Computed values

When the Al3CsIr4Si (001) surface [P4/nmm] is calculated with r2SCAN+rVV10, the γ_surf is 0.12 J m-2.
When the (130) surface of Cs2Rb2PdTe2Cl2 [Cmmm] is calculated with r2SCAN+rVV10, the γ_surf is 0.39 J m-2.
When the PdSn2 (101) surface [Cmce] is calculated with r²SCAN, the γ_surf is 0.59 J m-2.
We ran r²SCAN on the BNi4Y (11-22) surface [P6/mmm] (non-spin-polarized) and found that its γ_surf is 2.11 J m-2.
When the N5Ti8 (100) surface [P-4m2] is calculated with r²SCAN, the γ_surf is 1.80 J m-2.
When O2Ti (rutile, P42/mnm) is measured, the mean surface energy is 2.2 J/m² (anhydrous surface). When the α-PbO2-type O2Ti (021) surface is calculated with r²SCAN, the γ_surf is 1.12 J m-2.
We ran r²SCAN on the H2LaNiSn (10-13) surface [P63/mmc] (non-spin-polarized) and found that its γ_surf is 1.23 J m-2.
When the AlBCu2Te4 (110) surface [I-4] is calculated with r²SCAN, the γ_surf is 0.67 J m-2.
We ran r2SCAN+U+rVV10 on the (VO)2(SO4)2·H2O (001) surface [P-1] and found that its γ_surf is 0.23 J m-2.
We ran r²SCAN on the BaP6Zr5 (10-12) surface [P-3m1] and found that its γ_surf is 1.09 J m-2.
When the CdCu2S4Si (100) surface [P21/m] is calculated with r2SCAN+rVV10, the γ_surf is 0.29 J m-2.
When the Cu2HfI6 (100) surface [P21/c] is calculated with r2SCAN+D4, the γ_surf is 0.08 J m-2.
We ran r²SCAN on the BaO3Ti (110) surface [C2221] and found that its γ_surf is 0.83 J m-2.
We ran r²SCAN on the (210) surface of ScNi4As2 [P42/mnm] (no spin) and found that its γ_surf is 1.59 J m-2.
When the AgCaO4RbSn (11-2) surface [P21/m] is calculated with r²SCAN, the γ_surf is 0.50 J m-2.
We ran r²SCAN on the HfN4Si2 (0001) surface [R-3m] and found that its γ_surf is 0.07 J m-2.
We ran r²SCAN on the As3K2 (111) surface [Fddd] and found that its γ_surf is 0.23 J m-2.
We ran r2SCAN+rVV10 on the ullmannite-type IrSbSe (201) surface and found that its γ_surf is 1.70 J m-2.
When the Ho3Pt (010) surface [Pnma] is calculated with r²SCAN, the γ_surf is 1.11 J m-2.
When the Pd6SnY (211) surface [Fm-3m] is calculated with GGA-PBEsol, the γ_surf is 1.68 J m-2.
When the Fe5Nb4Ni2Si (010) surface [C2/m] is calculated with r²SCAN, the γ_surf is 2.53 J m-2.
When the (102) surface of MoGeSi [Pnma] is calculated with r²SCAN, the γ_surf is 1.94 J m-2.
We ran r2SCAN+rVV10 on the InTe3Th4 (211) surface [Im-3m] and found that its γ_surf is 1.11 J m-2.
When the Pt3Ta19Zn8 (11-1) surface [Cm] is calculated with r²SCAN, the γ_surf is 2.42 J m-2.
When the AlNi7 (331) surface [Fm-3m] is calculated with r²SCAN, the γ_surf is 2.38 J m-2.
When the Co8Li3Si8Ta5Ti3 (01-12) surface [R3m] (non-spin-polarized) is calculated with r²SCAN (remark: may be polar), the γ_surf is 2.63 J m-2.
We ran r²SCAN on the HfNiSi (210) surface [Pnma] (non-spin-polarized) and found that its γ_surf is 2.18 J m-2.
We ran r2SCAN+rVV10 on the (114) surface of Ag2PbZnS4 [I-4] and found that its γ_surf is 0.53 J m-2.
We ran r2SCAN+rVV10 on the GaI4Tl (101) surface [P21/c] and found that its γ_surf is 0.17 J m-2.
We ran r²SCAN on the NbO6V2 (001) surface [Pmn21] and found that its γ_surf is 1.12 J m-2.
When the AlNiSi (01-11) surface [P3m1] (non-spin-polarized) is calculated with r²SCAN, the γ_surf is 1.66 J m-2.
When the (0001) surface of Ir11Pt2HgSn12Bi2 [R-3m] is calculated with r²SCAN, the γ_surf is 0.30 J m-2.